Calculated properties

We ran r²SCAN+rVV10 on rescaled r²SCAN geometries on migration of the Cl interstitial in tetragonal titanium aluminum nitride TiAlN2 [I4_1/amd, tetragonal] (at the energy minimum Cl displaces one N atom and sits on its lattice site) (remark: not checked against measurements; the small cell strains the interstitial, raising its energy; the small cell strains the saddle, raising its energy; a lower path may have been missed) and found that its migration barrier for diffusion in three dimensions (without zero-point energy) is 4.00 eV and its migration barrier for diffusion in three dimensions (with zero-point energy from r2SCAN) is 4.00 eV. When the band of the O-H stretch of weakly hydrogen-bonded OH bonded to Si (the higher in wavenumber of 2 such; 2 modes per cell) at the reacting site before the step O-HfCl3* + glycol → O-HfCl2(OCH2CH2OH)* + HCl (earlier: HfCl4 binds at O-H and loses Cl as HCl) on Q³ α-cristobalite SiO2(101) surface (4.9 SiOH nm⁻²) (1.6 nm² per periodic cell) is calculated with DFT (PBEsol), the mean length of the stretching bonds is 0.978 Å. We ran rev-vdW-DF2 on r²SCAN+rVV10 geometries on the reaction Ga-O + H2 → Ga-H + H-O of one molecule with one Ga-O bond in Ga2O3 in non-crystalline form (attack at the Ga of one GaO5 unit, 1.92 Å bond taken as typical, leaving O shared by 3 Ga at 113° and 115° to this bond) (remark: not checked against measurements; a learned potential made the glass; the search is unsure in glasses with a metal) and found that its energy of the molecule beside the bond before it reacts (relative to the free gas and the empty glass) is 0.72 eV. When the carbon interstitial (C_i) in the vicinity of the SiO2–4H-SiC(1-100) interface (depth 2.4 Å in 4H-SiC (interface 1), coordination 1C+2Si for q = +2, 1C+3Si for q = -2) is calculated with HISS (remark: one site in one model; the defect moves or rebonds away from this site; its depth differs with its charge; the same calculation in HSE06 missed its lab check), the transition level above valence band of 4H-SiC (+1/0) is 1.76 eV and the transition level above valence band of 4H-SiC (0/-1) is 2.83 eV. When Ti_5 on clean monoclinic HfO2(-111) (unreacted adsorbed state) is calculated with rev-vdW-DF2 (remark: the same calculation in r2SCAN+rVV10 missed its lab check; the flat form isn't level), the energy of the heaped or upright form less the flat-lying form is -0.17 eV. We ran r²SCAN with half a core hole on an O atom (of a hydroxyl; neighbours Ga at 2.08 Å (which has 5 O), Ga at 2.10 Å (5 O), Ga at 2.14 Å (5 O); H at 0.970 Å; 0.97 Å from the defect) at interstitial H (charge +1; as a hydroxyl; nearest metals Ga at 2.5 Å, Ga at 2.5 Å, Zn at 2.5 Å, Zn at 2.5 Å and Ga at 2.6 Å) in gallium zinc oxide (amorphous, 5 Ga per 1 Zn) (broadening width 1 eV, energies corrected to reproduce the experimental peak in ZnO) (remark: such values missed their lab check; a learned potential made the glass; includes a lasting rearrangement of the glass) and found that its onset of the O K-edge absorption (where the cross-section reaches 0.25 Mb) is 534.46 eV, its centroid of the O K-edge absorption (over 528 to 548 eV) is 540.41 eV, its peak energy of the O K-edge absorption (1st of 3 peaks) is 536.9 eV, its peak energy of the O K-edge absorption (2nd of 3 peaks) is 540.9 eV and its peak energy of the O K-edge absorption (3rd of 3 peaks) is 546.1 eV. We ran r²SCAN on HSE06 geometries on the complex formed by a Si atom occupying a La lattice site and a F atom occupying an O lattice site in A-type lanthanum oxide (charge +1, spin 1/2, on the O site with 6 La at a mean 2.73 Å, about C1 symmetry, nucleus: La with 6 O at 2.33 to 2.83 Å and 1 F at 2.73 Å, with the most spin) (remark: hardly checked against measurements for such a metal; this charge is never the stable one; the cell is far too small for this state; the orbital term is left out, and may be large; the isotropic part lacks core polarization) and found that its isotropic ¹³⁹La hyperfine coupling a is 75.8 MHz and its axial ¹³⁹La hyperfine coupling b (A∥ = a + 2b) is 11.0 MHz. When the band of the rock of CH3 bonded to C (mixed with the twist of CH2 bonded to C and Zn; the 5th highest in wavenumber of 5 such; one mode per cell) at the reacting site after the step ZnEt2 → ZnEt* + Et* on bare Mo(110) (1.1 nm² cell) is calculated with DFT (PBEsol) (remark: such values missed their lab check in r2SCAN+rVV10; the product may have lower forms), the harmonic wavenumber is 866 cm-1. We ran optB88-vdW//rev-vdW-DF2 on the reaction AlH(CH3)2* → AlH(CH3)* + CH3* on Al-terminated Al3Ti(110) precovered with 6.4 I per nm² (1.4 nm² cell) (remark: the same calculation in rev-vdW-DF2 missed its lab check on clean surfaces' barriers; the layer has a lower arrangement that the search missed; the surface itself rearranges; counts from the reactant's rearranged layer; any barrier to entering the layer is left out) and found that its energy of the transition state relative to the gas-phase reactant is -0.47 eV. When a Mn atom occupying a Hf lattice site in 1T-hafnium disulfide [P-3m1, trigonal] is calculated with hybrid DFT (HSE06) (remark: may be too deep; less sure for a partly filled d or f shell; this method missed its lab check), the transition level above valence band (0/-1) is 0.78 eV and the transition level below conduction band (0/-1) is 1.08 eV. We ran HSE06 on r²SCAN geometries on an O atom (bonded to 3 In and 1 Ga; 3.83 Å from the defect) at an O vacancy (charge +2; the missing O was bonded to 3 In; nearest metals In at 2.3 Å, In at 2.6 Å, Ga at 2.9 Å, In at 3.3 Å and Ga at 3.4 Å) in indium gallium oxide (amorphous, 2 In per 1 Ga) (remark: such values missed their lab check; a learned potential made the glass; the sign means little, as η is near 1) and found that its quadrupole coupling C_Q of ¹⁷O is -2.30 MHz. We ran r²SCAN+rVV10//rev-vdW-DF2 on O2* dissociation to 2 O* on CO/Ru(0001) at a coverage of 5.9 CO/nm² (slab cell with a surface area of 1.02 nm²) (remark: the same calculation in rev-vdW-DF2 missed its lab check on clean surfaces' barriers; no saddle, as the path falls straight to the products) and found that its energy of the proposed path's top above the separately adsorbed products is 3.89 eV. When F⁻-induced Si–O bond scission in Si(CH3)F2–OSiH3 (low-k SiCOH cluster model) in aqueous solution (with 3 extra explicit water molecules and 1 M etchant, via an associative route) is calculated with B3LYP-D4/C-PCM (remark: this method missed its lab check; rough, as its top isn't a saddle), the Gibbs energy rise at 25 °C (between the two points that set ωB97M-V's barrier) is 90.5 kJ/mol. We ran optB88-vdW//rev-vdW-DF2 on the surface reaction HfH(NH2)_ads → Hf(NH2)_ads + H_ads on HfN(100), Hf/N termination (remark: this method puts whole depositions too far uphill) and found that its reaction energy (each species adsorbed separately) is 0.94 eV. We ran DFT (r2SCAN) on an O atom (bonded to 2 Ga and 1 Zn; 2.91 Å from the defect) at an O vacancy (charge 0; the missing O was bonded to 1 Ga and 2 Zn; nearest metals Ga at 1.5 Å, Zn at 1.8 Å, Zn at 2.1 Å, Ga at 2.8 Å and Ga at 3.3 Å) in gallium zinc oxide (amorphous, 1 Ga per 1 Zn) (remark: not checked against measurements; a learned potential made the glass; with the core hole its sign may differ) and found that its initial-state O 1s binding-energy shift (relative to its element's mean in the defect-free film) is 0.22 eV and its initial-state O 1s binding-energy shift (relative to the same atom without the defect) is 0.12 eV. We ran r²SCAN+rVV10 on Ge(100)-(2×1) + 1 H per dimer atom + 12.5 O/nm² (1.28 nm² slab cell) (remark: a rebuilt layer, which a real surface needn't reach; from a provisional projection) and found that its mean O-Ge ICOHP (added O bonded to 1 Ge and 1 H) is -7.65 eV, its mean O-Ge bond order ICOBI (added O bonded to 1 Ge and 1 H) is 0.81, its mean O-H ICOHP (added O bonded to 1 Ge and 1 H) is -9.21 eV and its mean O-H bond order ICOBI (added O bonded to 1 Ge and 1 H) is 0.73. When thermal ALD of NiAl on Al-terminated NiAl(100) from NiCp(NO), then Al(CH3CH(CH2)CH3)3 (doses: 10 Pa for 2 s then 100 Pa for 10 s, with 5 s purges) is calculated with a mean-field microkinetic model on r²SCAN+rVV10//rev-vdW-DF2 (worse than guessing on published processes) (remark: this model missed its lab check; growth from the precursor alone may be false; the precursor already loosens a ligand as it lands; the model has no sink for the precursor's carbon, so any that stays limits growth; saturation is unsure, as dense layers rebuild the surface; no growth of NiAl, with solid Al2O3 favoured; that may be false, as this functional puts deposition too far uphill; the co-reactant alone keeps depositing its own metal), the net Al growth per cycle (100 °C) is 0.00 atoms/nm² and the net Ni growth per cycle (100 °C) is 0.00 atoms/nm². When an antipolar o-Hf0.5Zr0.5O2 (210) film (Pbca, freestanding, 8 cation layers thick) (indexed with a = 10.0 Å, b = 5.2 Å, c = 5.1 Å, alternating Hf/Zr layers, coverage of 6 H2O per 73 Å² surface cell on each side) is calculated with r²SCAN+rVV10 (remark: not checked against measurements; sensitive to the arrangement of H), the effective coordination number in cation layer 7 (counted from the face with the higher vacuum level) is 6.8 and the effective coordination number in cation layer 8 (counted from the face with the higher vacuum level) is 6.8. We ran r²SCAN+rVV10 on the ligand transfer F* + SiCl4 → Cl* + SiFCl3, which hands Cl to the added Zr atom (originally bonded to 6 F; already with 2 Cl in place of as many F) on β-ZrF4(100) with one added ZrF4 unit (1.54 nm² cell) (remark: this method missed its lab check on barriers; the product has a lower form) and found that its overall barrier (largest rise from any state to a later one, desorption included) is 1.03 eV. We ran PBEsol on r²SCAN geometries on Al diffusing by the vacancy mechanism in orthorhombic IrSi (iridium monosilicide) [Pnma, orthorhombic] (Si sublattice, paired with V_Si, lattice parameters b < a < c) (remark: not checked against measurements; activation energies built on it missed their lab check) and found that its migration barrier (along [010]) is 1.14 eV, its upper bound on the migration barrier (in all three dimensions) is 1.66 eV and its top of the highest hop in which the guest moves (above the lowest guest-vacancy pair) is 0.66 eV. We ran r²SCAN ΔSCF on r²SCAN+rVV10 geometries on a surface Zn atom (bonded to 4 O; 1.3 Å below the adsorbate-free surface's top heavy atom; one of 3 alike) beside reacted AlMe3 (split into C2H6Al (on O) and CH3 (on Zn)) on hydroxylated (0001) surface of wurtzite ZnO with 5.6 bridging OH groups per nm² (areal coverage of 0.92 per square nanometer) (remark: its lab check passed, but had no case like this; the slab has an unscreened polarization field; other products may be lower) and found that its final-state (screening) part of the Zn 2p3/2 shift (relative to the substrate's own line) is 0.22 eV. When a Mo atom occupying an Al lattice site in cubic ScAl intermetallic [Pm-3m, cubic] is calculated with PBEsol on r²SCAN geometries (remark: not checked against measurements), the solution energy (against bulk Mo and bulk Al) is 0.21 eV. When the complex formed by O in an interstitial position and F in an interstitial position in diamond cubic silicon [Fd-3m, cubic] (spin-polarized, total moment 1 μB at charge state 0 and 0 μB at charge state -1, not the lowest-energy structure but a metastable one at charge state 0) is calculated with DD-r²SCAN (remark: one charge is never the lowest (negative U); such values missed their lab check), the effective phonon energy (charge 0, along the 0/-1 configuration coordinate) is 26 meV, the relaxation energy (charge -1, from the geometry of charge 0) is 0.46 eV, the Huang Rhys factor (charge -1, from the geometry of charge 0) is 12, the effective phonon energy (charge -1, along the 0/-1 configuration coordinate) is 37 meV and the emission width at 0 K (electron capture at charge 0) is 0.26 eV. We ran RPBE on r²SCAN geometries on a Bi atom occupying an Al lattice site in tetragonal Ru2Al3 intermetallic [I4/mmm, tetragonal] (most stable of the symmetry-inequivalent sites) (remark: not checked against measurements) and found that its solution energy (against bulk Bi and bulk Al) is 2.93 eV. When a V_O–F complex near the SiO2/polar Al0.25Ga0.75N interface (amorphous SiO2 on Al0.25Ga0.75N(0001) (metal polarity), interface 1, 1.0 Å into the SiO2) is calculated with HISS (remark: one site in one model; not checked against measurements), the binding energy (positive if bound) relative to a free F atom (charge +1 before and after) is 7.44 eV, the binding energy (positive if bound) relative to a free F atom (charge 0 before and after) is 5.55 eV and the binding energy (positive if bound) relative to a free F atom (Fermi level at the CBM of Al0.25Ga0.75N) is 6.15 eV. When Zn2SnO4 (P4122) doped to 1.5×10²¹ cm⁻³ with Zr on the Sn sublattice (12.5% of sites) (periodic dopants in the neutral charge state, lattice vectors of the r2SCAN-relaxed undoped host, spin-orbit effects omitted) is calculated with DFT (r2SCAN) (remark: the same calculation in HSE06 missed its lab check), the computed change in the band gap on doping (between the host-like band edges) is 0.182 eV. We ran HISS on a Si dangling bond (backed by two Si and one O) with added O near the interface of SiO2 on Si0.75Ge0.25(001) strained to Si (0.8 Å into the Si0.75Ge0.25 from interface 2) (remark: one site in one model; the site was built around H, so may be tight; a lower structure may be missing; the passivant also bonds to other atoms; not checked against measurements) and found that its binding energy (positive if bound) relative to a free O atom (charge +1 before and after) is 5.26 eV, its binding energy (positive if bound) relative to a free O atom (charge 0 before and after) is 5.73 eV, its binding energy (positive if bound) relative to a free O atom (charge -1 before and after) is 6.83 eV, its binding energy (positive if bound) relative to a free O atom (Fermi level at the VBM of Si0.75Ge0.25) is 5.31 eV, its binding energy (positive if bound) relative to a free O atom (Fermi level at mid-gap of Si0.75Ge0.25) is 5.96 eV and its binding energy (positive if bound) relative to a free O atom (Fermi level at the CBM of Si0.75Ge0.25) is 6.55 eV. We ran DFT (r2SCAN) on an O atom (bonded to 1 In and 3 Zn; 2.54 Å from the defect) at an O vacancy holding one H (charge -1; as H on metal; the missing O was bonded to 4 Zn; nearest metals Zn at 1.6 Å, Zn at 1.6 Å, Zn at 1.8 Å, Zn at 2.1 Å and Zn at 3.3 Å) in indium zinc oxide (amorphous, 1 In per 2 Zn) (remark: such values missed their lab check; a learned potential made the glass; it may ionize in a larger cell; metals trap two of the electrons, and in HSE06 such forms are almost never as stable as charge +1) and found that its quadrupole coupling C_Q of ¹⁷O is 2.09 MHz and its field-gradient asymmetry η is 0.38. We ran DFT (r2SCAN) on Pd solute at the Σ13 (510)/[001] symmetrical tilt grain boundary of fcc Cu (one impurity atom per 0.98 nm²) (remark: only its sign was checked against measurements) and found that its Rice-Wang change in the work of separation per solute atom (negative if embrittling) (solute at its most stable site on either fracture surface) is 0.36 eV and its change in the work of separation per area (solute at its most stable site on either fracture surface) is 0.06 J/m². When the gas-phase ligand exchange NiCl2 + In(CH3)3 → Ni(CH3)Cl + In(CH3)2Cl is calculated with collision-limit rate theory on CCSD(T)//ωB97X-D3(BJ) (remark: not checked against measurements; no saddle was found, and the real rate may be far lower; the pair may be trapped as a complex), the log10 of an upper bound on the rate constant in cm³ molecule⁻¹ s⁻¹ (100 °C, high-pressure limit) is -9.6, the log10 of an upper bound on the rate constant in cm³ molecule⁻¹ s⁻¹ (200 °C, high-pressure limit) is -9.6, the log10 of an upper bound on the rate constant in cm³ molecule⁻¹ s⁻¹ (300 °C, high-pressure limit) is -9.5 and the log10 of an upper bound on the rate constant in cm³ molecule⁻¹ s⁻¹ (400 °C, high-pressure limit) is -9.5. We ran LAK on r²SCAN geometries on an O atom (bonded to 1 Ga and 3 Zn; 3.86 Å from the defect) at an O vacancy holding one H (charge +1; as H on metal; the missing O was bonded to 2 Ga and 1 Zn; nearest metals Zn at 1.9 Å, Ga at 2.0 Å, Ga at 2.4 Å, Zn at 3.2 Å and Ga at 3.3 Å) in gallium zinc oxide (amorphous, 1 Ga per 2 Zn) (remark: such values missed their lab check; a learned potential made the glass) and found that its quadrupole coupling C_Q of ¹⁷O is -1.98 MHz. We ran DFT (PBEsol) on the band of the N-H stretch of hydrogen-bonded NH bonded to three Al (one mode per cell) at the reacting site after the step O-H* + HfCl4 → O-HfCl3* + HCl on AlN(10-10) with OH and H coadsorbed one per site on all first-layer Al and N atoms respectively (0.9 nm² per periodic cell) (remark: not checked against measurements; the product may have lower forms) and found that its infrared intensity (per cell, field normal to the surface) is 31 km/mol.